DFT results

We ran r2SCAN on Ca:ZrO2 in the antipolar Pbca phase, 3.12 cation% Ca, with compensating V_O on 1.56% of O sites (clamped to the polar phase's (001) plane at +2% biaxial strain, in its own lowest orientation, one quasi-random Zr31CaO63 cell) (remark: not checked against measurements) and found that its shortest edge of the pseudocubic cell is 4.978 Å, its middle edge of the pseudocubic cell is 5.177 Å and its longest edge of the pseudocubic cell is 5.394 Å.
When the reaction Ru(C6H6)(chd) → Ru(C6H6)* + chd (Ru(C6H6)(chd) = (benzene)(1,3-cyclohexadiene)ruthenium) at a full inhibitor layer of acetic acid (bound by AcOH + OH* → C2H3O2* + H2O; 3.4 per nm²), less one molecule per cell, on OH-terminated amorphous SiO2 (4.1 OH nm⁻²) (1.45 nm² cell) is calculated with optB88-vdW//r²SCAN+rVV10 (remark: not checked against measurements; one patch of a glass that a learned potential made; the slab has a lower form), the reaction energy (from the separated reactants to the separated products) is 1.31 eV.
We ran r²SCAN+rVV10 on the reaction MoOCl4 → MoOCl3* + Cl* at a full inhibitor layer of butanal (bound by butanal → C4H7O* + ½ H2; 5.9 per nm²), less one molecule per cell, on clean Mo(110) (1.54 nm² cell) (remark: not checked against measurements; from a constrained structure, not a true saddle; the top may be a constrained point on the way into the layer) and found that its transition-state energy (relative to the separated reactants) is -1.28 eV.
When interstitial O2 in an amorphous In–Ga–Zn oxide with atomic ratio In:Ga:Zn = 1:1:2 (at a site beside a void where it rests at charge 0 as a triplet O2 molecule, with O bonded to no metal, and O bonded to no metal, Fermi level at the conduction band minimum, against O2 gas) is calculated with HSE06 (remark: a learned potential made the glass; not checked against measurements, and a related check on crystals missed; without dispersion; one site in one model), the formation energy (charge 0) is 1.33 eV, the formation energy (charge -1) is 0.97 eV and the formation energy (charge -2) is 0.64 eV.
We ran DD-RSH-CAM on B at an interstitial site (B_i) in rhombohedral BaTiO3 (remark: this charge state isn't settled) and found that its distance from the B atom to its nearest neighbour, O (charge +3) is 1.34 Å, its distance from the B atom to its nearest neighbour, O (charge +2) is 1.35 Å and its distance from the B atom to its nearest neighbour, O (charge -1) is 1.24 Å.
We ran optB88-vdW//rev-vdW-DF2 on splitting of chemisorbed Al(CH3)2ClF into adsorbed Al(CH3)2F and a chlorine adatom on Al-terminated Al3Ti(110) (remark: the same calculation in rev-vdW-DF2 missed its lab check) and found that its activation barrier from the adsorbed reactant is 0.51 eV.
When a Zn atom occupying a Si lattice site (ZnSi) in beta-Si3N4 (P6_3/m, hexagonal) (charge -1, spin 1/2, about Cs symmetry, nucleus: Si with 4 N at 1.73 to 1.74 Å, 3.34 Å from the atom with the most spin, mean of 2 alike) is calculated with PBEsol on HSE06 geometries, the net spin on the atom (in its Voronoi cell) is 0.001 electrons.
When B on Hf's site in monoclinic HfO2 (P21/c) (net spin 1 μB at charge 0 and 0 μB at charge -1) is calculated with r2SCAN (remark: it has rearranged away from the named sites; from an extrapolated curve; such values missed their lab check), the relaxation energy (charge 0, from the geometry of charge -1) is 0.75 eV and the Huang Rhys factor (charge 0, from the geometry of charge -1) is 22.
When the etch step CH2F2(g) → CH2 (on 1 N) + 2 F (each on 1 Al) (CH2F2 breaking its C-F bond) on clean AlN(10-10) surface (0.93 nm² cell) is calculated with r²SCAN+rVV10 (remark: charges from the smooth valence density), the total Bader charge of the atoms that came from the gas (at the transition state) is -0.23 e and the total Bader charge of the atoms that came from the gas (with the products adsorbed) is -0.73 e.
We ran r2SCAN on H at the Σ9 symmetric tilt grain boundary with [1-10] tilt axis and (221) habit plane in fcc Ir (one solute atom per 0.89 nm²) (remark: not checked against measurements) and found that its free-surface segregation energy from an interstitial site in bulk Ir (negative if bound) (solute left where the cleavage finds it) is -1.66 eV.
We ran r²SCAN + T-matrix and Boltzmann transport on a Nb atom occupying a C lattice site (NbC) in 4H-SiC (4H polytype, quasi-cubic (k) C site, charge +1, Nb relaxed off the site, no free-carrier scattering, 1e20 defects/cm³) (remark: this method missed its lab check on dopants that give free carriers; the defect's scattering is probably a little low) and found that its mean phonon-defect scattering rate (2 THz) is 1.2 ns⁻¹, its mean phonon-defect scattering rate (3 THz) is 13 ns⁻¹, its mean phonon-defect scattering rate (4 THz) is 270 ns⁻¹, its mean phonon-defect scattering rate (6 THz) is 250 ns⁻¹, its mean phonon-defect scattering rate (8 THz) is 220 ns⁻¹ and its mean phonon-defect scattering rate (12 THz) is 220 ns⁻¹.
When a surface Ni atom (bonded to 6 Si, and to Mo of the adsorbate; 1.3 Å below the adsorbate-free surface's top heavy atom) beside intact adsorbed MoO2Cl2 on bare NiSi(010), in the setting Pnma, whose b is the shortest axis (coverage 0.89 per nm²) is calculated with RPBE ΔSCF on r²SCAN+rVV10 geometries (remark: its lab check passed, but had no case like this; the thin slab distorts; the surface is metastable, as it has a lower form), the core-level Ni 2p3/2 binding-energy shift (relative to the substrate's own line) is -0.20 eV.
We ran HSE06 on r²SCAN+rVV10 geometries on the head-to-tail 90° (101) wall in oIII-phase (Pca21) Hf0.5Zr0.5O2 (a twin that exchanges a and c, by the operation (c,b,a), cations ordered in planes that alternate along b) (remark: not checked against measurements) and found that its theoretical band gap (of a single domain, on the supercell's k-mesh) is 5.69 eV, its theoretical band gap (with the walls, on the supercell's k-mesh) is 5.62 eV, its valence band edge relative to a single domain's is 0.02 eV, its conduction band edge relative to a single domain's is -0.04 eV and its size of the potential step across the wall is 0.22 eV.
When Hf in place of one Mo atom 4.1 Å below the Si-terminated Mo3Si(110) surface is calculated with RPBE on rescaled rev-vdW-DF2 geometries (remark: the same calculation in rev-vdW-DF2 missed its lab check on pure metals), the substitution energy (Hf taken from solid Hf, Mo returned to solid Mo) is -0.04 eV.
We ran harmonic transition-state theory on r²SCAN+rVV10//rev-vdW-DF2 on the reaction Ti(C2H5)Br3* → TiBr3* + C2H5* on Al-terminated γ-TiAl(110) (remark: the same calculation in rev-vdW-DF2 missed its lab check on barriers; the slab's lower magnetic state isn't used) and found that its log10 of the forward rate constant in s⁻¹ (200 °C) is 6.1, its log10 of the forward rate constant in s⁻¹ (300 °C) is 7.4 and its log10 of the forward rate constant in s⁻¹ (400 °C) is 8.4.
We ran r²SCAN+SOC + Boltzmann transport with a constant mean free path on Zr5AgPb3 (P6_3/mcm, hexagonal) (r2SCAN structure) (remark: the same calculation in r2SCAN missed its lab check; the mean Hall coefficient's sign depends on the scattering that is assumed; so anisotropic that a polycrystal's value can lie far from the mean) and found that its ordinary weak-field Hall coefficient at 295 K (negative if electron-like) (field along a) is -1.23 ×10⁻¹⁰ m³/C, its ordinary weak-field Hall coefficient at 295 K (negative if electron-like) (field along c) is 4.87 ×10⁻¹⁰ m³/C and its ordinary weak-field Hall coefficient at 295 K (negative if electron-like) (averaged over directions) is 0.805 ×10⁻¹⁰ m³/C.
We ran PBE0-D3(BJ)//ωB97X-D3(BJ) on the gas-phase ion-pair formation e⁻ + ZnH(OtBu) → ZnH⁻ + OtBu⁺ (rearranged) + e⁻ (remark: not checked against measurements) and found that its thermochemical threshold energy at 0 K is 8.76 eV.
When N/RuAl(110), CsCl-type substrate, one adsorbed N atom per cell (101 Å² surface cell) is calculated with PBEsol + Boltzmann transport (remark: the same calculation in r2SCAN missed its lab check on pure metals), the diffuseness 1 - p of electron scattering (share of drift momentum lost, 0 if specular) is 0.610, the added resistivity times thickness per surface of a thick film (averaged over current directions) is 6.63 μΩ cm nm, the added resistivity times thickness per surface of a thick film (current along [001]) is 2.48 μΩ cm nm, the added resistivity times thickness per surface of a thick film (current along [1-10]) is 10.79 μΩ cm nm, the diffuse-scattering cross-section per defect is 19.2 Å² and the rise in resistivity times thickness over the clean surface's, scaled to one defect per nm² is 2.08 μΩ cm nm.
We ran HSE06 on r²SCAN geometries on an O atom (bonded to 3 In and 1 Zn; 3.03 Å from the defect) at an O vacancy holding one H (charge -1; as H on metal; the missing O was bonded to 3 In and 1 Zn; nearest metals In at 1.7 Å, In at 2.3 Å, In at 2.5 Å, In at 2.5 Å and Zn at 3.5 Å) in amorphous In-Zn oxide (In:Zn = 1:1) (remark: such values missed their lab check; a learned potential made the glass; it may ionize in a larger cell; metals trap two of the electrons, and in HSE06 such forms are almost never as stable as charge +1) and found that its quadrupole coupling C_Q of ¹⁷O is 4.33 MHz.
We ran CCSD(T)//ωB97X-D3(BJ) on the gas-phase dissociative ionization e⁻ + BMe2Br → BMe2⁺ + Br + 2 e⁻ (remark: not checked against measurements) and found that its thermochemical threshold energy at 0 K is 10.60 eV.
When the reaction CH3NH2* → CH2NH2* + H* on Ru(10-15) is calculated with harmonic transition-state theory on optB88-vdW//rev-vdW-DF2 (remark: the same calculation in rev-vdW-DF2 missed its lab check on barriers), the log10 of the forward rate constant in s⁻¹ (200 °C) is 7.3, the log10 of the forward rate constant in s⁻¹ (300 °C) is 8.1, the log10 of the forward rate constant in s⁻¹ (400 °C) is 8.6, the log10 of the backward rate constant in s⁻¹ (300 °C, per site at unit coverages) is 4.2 and the log10 of the reaction probability per collision from the gas (300 °C) is 0.0.
We ran r²SCAN + T-matrix and Boltzmann transport on a Ge atom occupying an As lattice site (GeAs) in cubic GaAs (charge -1, no free-carrier scattering, 1e20 defects/cm³) (remark: this method missed its lab check on dopants that give free carriers; the defect's scattering is probably a little low; the change in the bonds probably reaches beyond the atoms calculated) and found that its mean phonon-defect scattering rate from the force-constant change alone (0.5 THz) is 0.0014 ns⁻¹, its mean phonon-defect scattering rate from the force-constant change alone (1 THz) is 0.029 ns⁻¹, its mean phonon-defect scattering rate from the force-constant change alone (1.5 THz) is 0.33 ns⁻¹, its mean phonon-defect scattering rate from the force-constant change alone (2 THz) is 5.4 ns⁻¹, its mean phonon-defect scattering rate from the force-constant change alone (3 THz) is 6.5 ns⁻¹ and its mean phonon-defect scattering rate from the force-constant change alone (4 THz) is 0.27 ns⁻¹.
When gaseous HMe-amd (name: N,N'-dimethylacetamidine) is calculated with PBE0-D3(BJ)//ωB97X-D3(BJ), the vertical ionization energy is 8.09 eV and the adiabatic ionization energy is 7.68 eV.
We ran LAK on r²SCAN geometries on a Ga atom (bonded to 4 O at 1.80 to 1.89 Å) in underdense amorphous InGaZnO4 of density 4.75 g/cm³ (defect-free, quenched sample 6) (remark: such values missed their lab check; a learned potential made the glass) and found that its quadrupole coupling C_Q of ⁷¹Ga is -21.3 MHz.